First-principles data

1. bare Si(100) in the p(2×2) buckled-dimer reconstruction relative to OH-terminated amorphous SiO2 (4.1 groups/nm²), initial uptake of SiH4 with no inhibitor, precursor at 10 Pa: transition-state theory on rev-vdW-DF2//r2SCAN+rVV10 (no better than guessing on published processes) (remark: this method missed its lab check on sticking probabilities; first steps on ideal surfaces, not a film's selectivity; one patch of a glass that a learned potential made; the slab has a lower form; this approach missed its lab check on selectivity) log10 R_uptake(bare Si) − log10 R_uptake(SiO2) at 400 °C 9.0, log10 R_uptake(bare Si) − log10 R_uptake(SiO2) at 500 °C 7.6